{"formula": "Sn2Si3", "sg": "I-4m2", "case": "neutral Sn-on-Si antisite (site 2 of 3), 30-atom cell, Si-rich", "xc": "PET-OMat-S (machine-learned potential)", "formation energy [eV]": -0.34}